Crystal; Space group; Functional; Static permittivity; measured
FeCuY₂O₆; P2₁/c, #14; r2SCAN+U and HSE06; 22.2; -
Mn₂Mg₃O₈; Cmce, #64; r2SCAN+U and HSE06; 10.4; -
Li3RhH4; Cmcm; r²SCAN; 20.1; -
CuNa₂P₄O₁₂; C2/c, #15; r2SCAN and HSE06; 6.1; -
ABW-type AlCsSiO₄; -; r²SCAN; 6.8; -
NASICON-type magnesium titanium phosphate; -; r²SCAN; 12.3; -
orthorhombic Ru₂Ge₃; -; r²SCAN; 74.1; -
BaTi₅O₁₁ (barium pentatitanate); P2₁/c, #14; r²SCAN; 49.3; static permittivity 41 (ceramic, microwave frequency, hot pressed at 1050 C)
Sr₆N₂Te₃; I4/mmm, #139; r2SCAN and r2SCAN+rVV10; 15.1; -
Ag₂SO₄ (disilver sulfate); I4̄2m, #121; r²SCAN; 10.5; -
In₃AgP₂Se₂; P4̄m2, #115; r2SCAN and r2SCAN+rVV10; 12.0; -
Cs₂TiF₆ (cesium hexafluorotitanate(IV)); P3̄m1, #164; r²SCAN; 7.1; -
SrSnTeO6; P312; r²SCAN; 8.7; -
Bi₄Au₃Y₃; I4̄3d, #220; r2SCAN and r2SCAN+rVV10; 37.7; -
MgTe₂O₅; Pbcn, #60; r²SCAN; 14.6; static permittivity 10.5 (ceramic, at 5.3 GHz)
CuS2O5; C2/c; r2SCAN+rVV10 and HSE06; 5.9; -